Computed values

| formula | symmetry | system | functional | remark | result |
|---|---|---|---|---|---|
| amorphous In-Ga-Zn oxide (In:Ga:Zn = 2:3:1) | - | Ga atom (with a share of the trapped electrons; neighbours O at 1.87, 1.92 and 1.96 Å; nearest metal In at 3.07 Å; 1.59 Å from the defect) at an O vacancy (charge 0; the missing O was bonded to 2 In and 2 Ga; nearest metals Ga at 1.6 Å, In at 2.0 Å, In at 2.2 Å, Ga at 2.2 Å and Zn at 3.5 Å) | HSE06 on r2SCAN geometries | such values missed their lab check; a learned potential made the glass | ⁷¹Ga QCC (C_Q) 7.9 MHz; quadrupolar asymmetry 0.63 |
| hydroxylated monoclinic ZrO2 (-111) facet with 4.5 μ-OH groups per nm² | - | surface Zr atom (bonded to 6 O, and to S of the adsorbate; 1.6 Å below the adsorbate-free surface's top heavy atom) beside intact adsorbed H2S, adsorbed at a surface density of 0.75 × 10¹⁴ per cm² | PBEsol ΔSCF on r2SCAN+rVV10 geometries | its lab check passed, but had no case like this; its calibration, in a metal, may not carry over; at best metastable, as a reacted form is lower; less sure for a transition metal in a compound | Zr 3d5/2 BE (vs. E_vac of the adsorbate-free surface, one-point calibration to experiment) 185.56 eV |
| clean β-Ga2O3(010) surface | - | surface Ga atom (bonded to 5 O; 1.7 Å below the adsorbate-free surface's top heavy atom) beside reacted HCl (split into Cl (on Ga) and H (on O)), adsorbed at a surface density of 0.73 × 10¹⁴ per cm² | HSE06 ΔSCF on r2SCAN+rVV10 geometries | its lab check passed, but had no case like this; the surface is metastable, as it has a lower form; other products may be lower | binding energy offset of the gallium 2p3/2 photoemission peak from the substrate's own peak 0.09 eV |
| amorphous SiO2 with 4.1 OH groups/nm² | - | O atom (in C2H7O3Si; bonded to C and Si; accepting an H bond from O) of the adsorbed product of the step O-Si(OMe)3* + H2O → O-Si(OH)(OMe)2* + MeOH (earlier: Si(OMe)4 binds at O-H and loses OMe as MeOH), adsorbed at a surface density of 0.69 × 10¹⁴ per cm² | r2SCAN ΔSCF on r2SCAN+rVV10 geometries | its lab check passed, but had no case like this; one small patch, and a learned potential made the glass; the surface is metastable, as it has a lower form; the product may have lower forms | O 1s BE (vs. E_vac of the adsorbate-free surface, one-point calibration to experiment) 538.35 eV; binding energy offset of the oxygen 1s photoemission peak from the substrate's own peak 0.15 eV; initial-state contribution to the substrate-referenced oxygen 1s binding-energy shift -0.06 eV; O 1s core-level shift from the substrate line (final-state part only) 0.21 eV |
| perovskite (BaZrO3)_8 containing 1 Ba-site La and 1 O-site N | - | most favorable arrangement found, cell and ions relaxed, space group P1, referred to pseudo-cubic axes a ≤ b ≤ c | DFT-PBEsol | not checked against measurements; functionals disagree on whether it's polar; the cell is polar, so this may be a frozen ferroelectric's response; includes local shifts around the defects | ionic polarisation (point-charge model, formal valences) 6.1 μC/cm² |
| isolated He atom on free-standing pristine single-layer 1H-MoSe2 | - | at the penetration transition state | r2SCAN+rVV10 | - | highest harmonic vibrational frequency of the guest (sheet fixed) 811 cm-1; 2nd highest harmonic normal-mode frequency of the guest with all host atoms fixed 572 cm-1; imaginary frequency νi of the reaction-coordinate mode (fixed membrane) 210 cm-1 |
| reaction I2* → 2 I* on N-terminated ε-TaN(10-11) | - | - | RPBE//rev-vdW-DF2 | no saddle, as the path falls straight to the products; a reactant or product has no intact minimum | highest energy on the proposed pathway, relative to the vapour-phase reactant -0.44 eV |
| monoclinic HfO2 | P21/c | Ca on Hf's site next to N on O's site, charge +3, on the O site with 3 Hf at 2.04 to 2.14 Å, atom: O with 1 N at 1.40 Å, 2 Hf at 2.21 to 2.44 Å and 1 Ca at 2.43 Å, 1.4 Å from the defect | HSE06 ΔSCF on r2SCAN geometries | such values missed their lab check | O 1s XPS chemical shift vs. the equivalent site in the defect-free crystal 3.42 eV; O 1s core-level binding energy shift relative to the average over O sites in the perfect crystal 3.16 eV |
| TiAl3 | I4/mmm | interstitial Br diffusion, host Al pushed off its site and replaced by Br in the relaxed initial state | r2SCAN+rVV10 on rescaled r2SCAN geometries | not checked against measurements | energy barrier to diffusion parallel to the (001) plane uncorrected for zero-point vibrations 1.14 eV; Em in the (001) plane (incl. r2SCAN ZPE) 1.15 eV |
| Ru(0001) with one fcc-bound H atom per top-layer Ru atom | - | C atom (in a molecule with no bond to the surface; bonded to H and 2 C; one of 5 alike) of intact adsorbed benzaldehyde, adsorbed at a surface density of 0.99 × 10¹⁴ per cm² | PBEsol ΔSCF on r2SCAN+rVV10 geometries | not checked against measurements; a charge-transfer final state, so the main line may lie higher | core-level C 1s binding-energy shift (relative to C bonded to H and 2 C in gaseous benzaldehyde, a mean over 5 such atoms, after adding the adsorbate-free surface's work function) -1.73 eV |
| CCHCHC/Ir(100) adsorption system | - | - | rev-vdW-DF2 | this method missed its lab check | formation energy referenced to gas-phase CH4 and H2 3.58 eV |
| uncovered (111) face of copper | - | O atom (bonded to C and Si, and to Cu of the surface; one of 2 alike) of intact adsorbed SiMe2(OMe)2, adsorbed at a surface density of 1.14 × 10¹⁴ per cm² | r2SCAN ΔSCF on r2SCAN+rVV10 geometries | its lab check passed, but had no case like this; the hole is probably overscreened in this small cell | O 1s binding energy (referenced to the Fermi level, calibrated to one measured line) 532.84 eV |
| (2×1) Si0.5Ge0.5(100) with one hydrogen atom chemisorbed on each atom of the surface dimers | - | etch step (*Si)SiH3 + *Ge-H → *Si-*Ge + SiH4(g) (SiH4 leaving, with a neighbour's H; once the site has reacted with 2 H2), cleaving the 2.35 Å bond of the Si initially bound to H (1.48, 1.49, 1.49 Å) and a second Si (2.35 Å), 1.22 nm² slab cell | HSE06-D3(BJ)//r2SCAN+rVV10 | r2SCAN+rVV10 missed its lab check on desorption; a better way to the gas may need less; may include the relief of strain in an etched pit; one random arrangement of the alloy | desorption energy E_des of the volatile product 0.33 eV |
| CO adsorbed on TiN(111), with a full layer of F in the places of the next N | - | coverage 1.08 per nm², intact | vdW-DF2 | not checked against measurements; an idealized termination; a bond of the surface opens | adsorption energy (negative if bound) 0.72 eV |
| wurtzite GaN | P63mc | Os at the Ga position, charge 0, spin 1/2, about Cs symmetry, nucleus: N with 3 Ga at 1.92 to 1.96 Å and 1 Os at 2.05 Å, 2.05 Å from the atom with the most spin, mean of 2 alike | r2SCAN on HSE06 geometries | - | e²Qq/h (¹⁴N) 0.73 MHz; Voronoi spin population of the atom 0.064 electrons |
| SiH3N(C(CH3)(NCH(CH3)2))(CH(CH3)2) adsorbed on Ni/Si-terminated NiSi(010) (axes b < a < c) | - | - | detailed balance with unit sticking on r2SCAN+rVV10//rev-vdW-DF2 | the same calculation in rev-vdW-DF2 missed its lab check on binding energies; a lower, chelated state may have been missed | log10 k_des (s⁻¹) at 200 °C -7.7; log10 k_des (s⁻¹) at 300 °C -2.7; log10 k_des (s⁻¹) at 400 °C 0.8 |
| V_O defect in the vicinity of the interface between Al2O3 and the As-terminated (001) surface of GaAs | - | 2.2 Å into the amorphous Al2O3 from interface 1, the upper As-terminated (001) face of GaAs against Al2O3, total charge +1, reaction: H in the O vacancy → the vacancy + H on a nearby anion | DFT-r2SCAN | one path at one site in one model; more than one step, with one saddle converged; not checked against measurements | ΔE‡ (forward) 2.01 eV; Ea,rev 0.37 eV |
| V_O near the a-SiO2/β-Ga2O3(-201) interface | - | 6.1 Å into β-Ga2O3 from interface 2, site bonded to 4 Ga | DFT-HSE06 | one site in one model; a metastable level; this method missed its lab check | ε(+1/0) above the β-Ga2O3 valence band maximum 2.59 eV; transition level below conduction band of β-Ga2O3 (+1/0) 1.60 eV; Fermi level above the amorphous SiO2 VBM at which charge states +1 and 0 have equal formation energy 3.00 eV; depth of the (+1/0) defect level below the conduction band edge of amorphous SiO2 4.47 eV |
| reaction Co(tmeda)* → Co(CH3N(CH2)CH2CH2N(CH3)CH3)* + H* on Co/Si-terminated CoSi2(110) | - | tmeda: tetramethylethylenediamine | rev-vdW-DF2 | - | breaking C-H bond distance at the TS 1.56 Å; ν_imag of the transition state (magnitude, slab frozen) 891 cm-1; net QTAIM charge on the adsorbate in the transition state -0.03 e; E_ZPE(TS) − E_ZPE(IS) -0.21 eV |
| a-In2O3 | - | reaction In-O + H2 → In-H + H-O of one molecule with one In-O bond, for cleavage of one 2.05 Å bond chosen for its low final-state energy, with attack on In bound to 5 O and the leaving O bridging 3 In at 100° and 141° to the cleaved bond | PBE0-D3(BJ) on r2SCAN+rVV10 geometries | the same calculation in r2SCAN+rVV10 missed its lab check on reaction energies; a learned potential made the glass; other bonds change too; the search is unsure in glasses with a metal; reducing the cations instead may be far more favourable; the attacked bond doesn't fully break | reaction energy relative to the gas-phase molecule and the pristine glass (negative = exothermic) -0.59 eV |
| neutral aqueous hydrolysis of Si(OSiH3)F2–OSiH3 (a cluster mimicking SiO2) at the Si–O bond | - | associative pathway in pure water, 2 extra explicit H2O | ωB97M-V/SMD//B3LYP-D4 | this method missed its lab check | ΔGPC relative to isolated reactants (T = 25 °C) 30.5 kJ/mol |
| single H atom inserted into amorphous W4N | - | single-cell value, strongest binding site, W neighbor distances 1.89/1.90/1.94 Å, w/o ZPE | PBEsol on rescaled r2SCAN geometries | not checked against measurements; a learned potential made the glass | lowest site solution energy per atom referenced to gaseous H2 -0.32 eV |
| β-Si3N4(0001) with surface Si-H and NH densities of 6.0 and 6.0 nm⁻² | - | etch step (*N)2(*NH)SiH + HF(g) + NH3(g) → (*N)(*NH)SiHF + *NH + NH3(g) (HF breaking the Si-N back bond (to *N), with NH3 as the proton's relay), 1.50 nm² supercell | transition-state theory on HSE06-D3(BJ)//r2SCAN+rVV10 with a CCSD(T) cluster correction | r2SCAN+rVV10 missed its lab check on barriers | log₁₀[k(25 °C)/s⁻¹] for reaction from the adsorbed complex -9.1; log₁₀[k(250 °C)/s⁻¹] for reaction from the adsorbed complex -0.6; log₁₀[k(600 °C)/s⁻¹] for reaction from the adsorbed complex 3.9 |
| Si dangling bond with three C back bonds near the interface of SiO2 on 4H-SiC{0001} polar faces | - | 0.8 Å into the 4H-SiC from interface 1, the Si face, (0001), of 4H-SiC against SiO2, total charge 0, reaction: among the atoms of Si-H + H2S, a step that breaks Si-H and S-H and forms Si-H, Si-S and O-H | DFT-HSE06 | one path at one site in one model; not checked against measurements | initial-state energy relative to the isolated neutral passivated site and gas-phase H2S 0.96 eV; energy of the final configuration relative to an isolated uncharged passivated centre and one H2S molecule in vacuum 1.86 eV |
| GaP | F-43m | silicon on the gallium sublattice at the Ga-core 90° Shockley partial dislocation, Burgers vector 1/6⟨112⟩, line along ⟨110⟩, glide plane (111), core structure: glide set, with the double-period reconstruction, one defect per 15.4 Å of line | dielectric-dependent r2SCAN hybrid on r2SCAN geometries | the same calculation in r2SCAN missed its lab check in Si; includes the potential of a charged line, which depends on the cell | binding energy to the dislocation in charge state +1 (positive = attractive) 0.78 eV |
| N2H4 adsorbed on Rh(211) precovered with 1.7 (EtCp) per nm² | - | 1.78 nm² cell | rev-vdW-DF2 | - | net atoms-in-molecules (AIM) charge of the adsorbate 0.20 e; ΔΦ (after minus before adsorption) -0.49 eV; highest harmonic vibrational frequency of the adsorbate 3411 cm-1 |
| one Se atom on free-standing graphene with a single C vacancy whose 3 rim atoms are replaced by N | - | - | transition-state theory on HSE06-D3(BJ) on r2SCAN+rVV10 geometries | not checked against measurements; bonds of the sheet break open; the atom probably desorbs more easily than it passes; rough, by a factor of ten or more; no tunnelling | log10 k (k in s⁻¹) for crossing the sheet's penetration barrier at 25 °C, starting from the landing site -51.4; log10 k (k in s⁻¹) for crossing the sheet's penetration barrier at 400 °C, starting from the landing site -16.1 |
| an antiparallel bilayer of HfS2 sliding from AbC AcB to AbC BaC stacking | - | under a vertical pressure of 1 GPa, sites lettered from the bottom, anions in capitals | optB86b-vdW | not checked against measurements; this method probably binds layers somewhat too strongly | energy barrier for interlayer sliding 17.14 meV per unit cell; interlayer sliding barrier per unit area 1.517 meV Å⁻² |
| zinc-blende CdTe | - | vacancy-H pair (v_Cd–H_i), lowest-energy configuration for each charge state | DFT-r2SCAN | not checked against measurements | relaxation volume of the defect with charge +1, electron chemical potential at the VBM 8.7 Å3; relaxation volume at charge +1, Fermi level at the bottom of the conduction band 21.5 Å3; minimum dE_f/dε over defect orientations for biaxial tensile strain in the (001) plane, q = +1, EF at the VBM -43 meV/%; upper bound over defect orientations of the formation energy change per unit tensile biaxial strain in the (001) plane, charge +1, Fermi level at VBM 44 meV/%; strain derivative of the defect formation energy for uniaxial stress along [110] (tensile strain positive), charge state +1, EF at the VBM, minimum over defect orientations -26 meV/%; formation energy change per unit tensile strain under [110] uniaxial stress, highest value over orientations, q = +1, EF at the valence band maximum 35 meV/% |
| the gas-phase ion-pair formation e⁻ + WMe6 → WMe5⁺ + CH3⁻ + e⁻ | - | - | CCSD(T)//ωB97X-D3(BJ) | not checked against measurements | thermochemical onset at 0 K 8.14 eV |
| HfOsGe | P-62m | - | DFT-HSE06 | not checked against measurements; the lattice has imaginary phonons at 295 K in one or more functionals | areal ballistic conductance for transport normal to the (0001) plane 0.746 ×10¹⁵ S/m²; areal ballistic conductance for transport normal to the (10-10) plane 0.211 ×10¹⁵ S/m²; areal ballistic conductance for transport normal to the (11-20) plane 0.211 ×10¹⁵ S/m²; areal ballistic conductance for transport normal to the (10-11) plane 0.647 ×10¹⁵ S/m²; direction-averaged specific Sharvin conductance 0.453 ×10¹⁵ S/m² |
| amorphous Ga-Zn oxide (Ga:Zn = 1:1) | - | O atom (bonded to 1 Ga and 2 Zn at 1.80 to 1.94 Å), defect-free, quenched sample 3 | HSE06 on r2SCAN geometries | such values missed their lab check; a learned potential made the glass | ¹⁷O QCC (C_Q) 5.43 MHz |